Within r2SCAN meta-GGA, Pd5TlP (space group P4/mmm) is found to have a r.m.s. velocity on the Fermi surface of 6.74 10⁵ m/s, a plasma energy along the a direction of 3.01 eV, an ωp,b of 3.01 eV and a c-axis plasma frequency of 3.70 eV.
trigonal Y2O2Se (space group P-3m1, #164) was studied in a thermal average over PBEsol's bands (fitted to HSE06's, with spin-orbit coupling), where its HSE06 hole conductivity mass m*_cond equals 0.694 m₀.